First-principles data

| Formula | Space group | Method | Remark | Surface energy [J/m2] |
|---|---|---|---|---|
| tetragonal Ca₄Sn₃Te₇(1 1 2) surface | #139 | r2SCAN+rVV10 | perhaps lowered by a distortion | 0.42 |
| orthorhombic Ag₄₇SbS₂₄(1 0 0) surface | #38 | r²SCAN | - | 0.35 |